Calculated properties

We ran vdW-DF3-opt2 on AgCu$_5$P (No. 123) and found that its volume per atom is 13 Å^3/atom.

We ran r²SCAN on Al$_5$As$_3$P$_2$ (No. 119) (at 4 GPa) and found that its median of the optical transition energies is 5.211 eV.

We ran GGA-PBEsol on Fe$_2$P$_2$U (No. 129) (+1.5% biaxial strain in the (001) plane, other dimensions held) and found that its net magnetization is 0.1 Bohr magnetons per atom.

We ran GGA-PBEsol on In$_3$La$_2$S$_6$Y (No. 12) (+2.25% biaxial strain in the (010) plane, other dimensions held) and found that its theoretical bandgap is 1.3 eV.